First-principles data

CaMgSbI (R3̄m) was studied in PET-OMat-S+D3(BJ) (machine-learned potential), where its softest optical mode frequency at q = 0 (negative if unstable) equals 36.60 cm-1.
Within rVV10, Ga₂SeS (R3m) (ε_[11̄00] = +1%, uniaxial) is found to have a softest optical mode frequency at q = 0 (negative if unstable) of 20.75 cm-1.
Si₂CN₄ (Aea2) was studied in PBEsol, where its softest optical mode frequency at q = 0 (negative if unstable) equals 94.51 cm-1, its direction-averaged optical dielectric constant equals 3.567 and its direction-averaged n(0) equals 1.889.
Within HSE06, Cu2SiSe3 (Imm2) is found to have a softest optical mode frequency at q = 0 (negative if unstable) of 53.95 cm-1.